Calculated properties

r2SCAN ΔSCF on r2SCAN+rVV10 geometries gives a surface Ru atom (bonded to 9 Ru, and to N and Zr of the adsorbate; 0.2 Å above the adsorbate-free surface's top heavy atom; one of 2 alike) beside intact adsorbed Zr(NEtMe)4 on bare Ru(0001) (coverage 0.63 per nm²) (remark: its lab check passed, but had no case like this) a core-level Ru 3d5/2 binding energy (from the Fermi level, calibrated to one measured line) of 279.71 eV, a core-level Ru 3d5/2 binding-energy shift (relative to the substrate's own line) of -0.28 eV, an initial-state part of the Ru 3d5/2 shift (relative to the substrate's own line) of -0.30 eV and a final-state (screening) part of the Ru 3d5/2 shift (relative to the substrate's own line) of 0.02 eV.